Computed values

1. monoclinic GaIn₆ScN₈ (space group C2/m, no. 12), neutral indium vacancy defect (site 2 of 3), relative to the pure elements, supercell of 32 atoms: MACE-MPA-0 (machine-learned potential) formation enthalpy 1.5 eV
2. trigonal Sn₂InPd₂Au (112̄0) surface (space group P3̄m1, no. 164), thickness t = 4.6 Å: r²SCAN density of states within about 0.2 eV of the Fermi energy 0.406 states/eV per atom
3. β-Al₉Mn₃Si: GGA-PBEsol (remark: doubtful) ΔEf -0.3 eV per atom
4. orthorhombic Al₆P₅As (space group C222, no. 21), mercury substitutional on aluminum (next to 1 As and 3 P), on 1 of 24 sublattice sites: DFT-LDA (remark: doubtful: it includes the strain energy of another functional's geometry) substitutional energy 2.4 eV
5. trigonal La₃GeS₂ (space group P3̄m1, no. 164), bismuth substitutional on germanium, on 1 of 4 sublattice sites: GGA-PBEsol density of states within about 0.4 eV of the Fermi energy 0.536 states/eV per atom
6. Cr5P4 (space group I4/m), Fe substituting for Cr (12-fold site), 1 in 15: GGA-PBEsol unit cell dimension a 8.688 Å, lattice parameter c 2.932 Å, avg. dopant–NN distance (12 neighbors) 2.510 Å, relative change in mean atomic volume -0.200 %
7. KLaGeSe4 (space group P21), neutral Se vacancy (site 1 of 4), 28-atom cell, from the pure elements: r²SCAN formation enthalpy 1.8 eV
8. MnAl (space group Pm-3m): HSE net spin moment 1.7 μ_B/atom